amorphous In-Zn-O with In:Zn = 2:1, O atom (bonded to 2 In and 2 Zn; 3.50 Å from the defect) at interstitial H (charge -1; as H on metal; nearest metals Zn at 1.6 Å, Zn at 1.7 Å, In at 2.9 Å, In at 3.3 Å and Zn at 3.6 Å) by DFT (r2SCAN) (remark: such values missed their lab check; a learned potential made the glass; usually not the lowest form at this charge; includes a lasting rearrangement of the glass) => C_Q(¹⁷O) 1.47 MHz, EFG asymmetry parameter η 0.47
gaseous MoF5(hmds), name: (bis(trimethylsilyl)amido)pentafluoromolybdenum by ωB97M-V//ωB97X-D3(BJ) => energy of the optimised anion relative to the vertically formed anion -0.61 eV
MgZn7Se8 [F-43m], W interstitial, an ordered alloy by DD-RSH-CAM (remark: a lower state may be missing; this method missed its lab check) => maximum stable charge state 3 e, lowest value of q among the stable charge states 0.00 e
In-Ga-Zn oxide (amorphous, 3:2:1 metal atomic ratio), Ga atom (with a share of the trapped electrons; neighbours O at 1.89, 1.90 and 1.93 Å; nearest metal Zn at 2.53 Å; 1.65 Å from the defect) at an O vacancy (charge 0; the missing O was bonded to 1 In, 1 Ga and 1 Zn; nearest metals Zn at 1.5 Å, Ga at 1.7 Å, In at 2.5 Å, In at 3.1 Å and Ga at 3.4 Å) by HSE06 on r2SCAN geometries (remark: such values missed their lab check; a learned potential made the glass) => nuclear quadrupole coupling constant C_Q of ⁷¹Ga -18.3 MHz, EFG asymmetry parameter η 0.16
diamond (carbon), complex formed by interstitial C and a substitutional S atom, charge +1, spin 1/2, about C1 symmetry, nucleus: S with 5 C at 1.65 to 1.78 Å, part of the defect, 2.79 Å from the atom with the most spin by PBEsol on HSE06 geometries => quadrupole coupling constant (QCC) eQV_zz/h for sulfur-33 6.27 MHz, Voronoi spin population of the atom 0.017 electrons
m-zirconia, complex formed by Zr-site Ga and O-site Cl, charge +1, spin 1/2, on the O site with 3 Zr at a mean 2.09 Å, about C1 symmetry, nucleus: O with 3 Zr at 2.10 to 2.18 Å and 1 O at 2.26 Å, 2.26 Å from the atom with the most spin by PBEsol on HSE06 geometries (remark: this charge is never the stable one) => isotropic ¹⁷O HFCC -33.4 MHz, ¹⁷O dipolar hyperfine coupling T (A∥ = a_iso + 2T) -49.4 MHz, ¹⁷O quadrupole coupling constant -4.63 MHz, Voronoi spin population of the atom 0.319 electrons
β-Si3N4(0001) with 6.0 NH2/nm² and 6.0 NH/nm², gain peak (mostly the antisymmetric N-H stretch of hydrogen-bonded NH2 bonded to Hf and Si) in the infrared difference spectrum (after less before, reacting groups only, field normal to the surface, 20 cm-1 line width) of the step N-H* + HfCl4 → N-HfCl3* + HCl, 1.5 nm² cell by r2SCAN+rVV10 (remark: such values missed their lab check in r2SCAN+rVV10; the product may have lower forms) => harmonic frequency 3468 cm⁻¹
In-Ga-Zn oxide (amorphous, 1:2:1 metal atomic ratio), O atom (bonded to 2 In, 1 Ga and 1 Zn; 2.75 Å from the defect) at an O vacancy holding one H (charge +1; as H on metal; the missing O was bonded to 1 In and 2 Zn; nearest metals Zn at 1.9 Å, In at 1.9 Å, Zn at 1.9 Å, Ga at 3.5 Å and Ga at 3.7 Å) by DFT (r2SCAN) (remark: such values missed their lab check; a learned potential made the glass; includes a lasting rearrangement of the glass) => C_Q(¹⁷O) -1.70 MHz, EFG asymmetry parameter η 0.60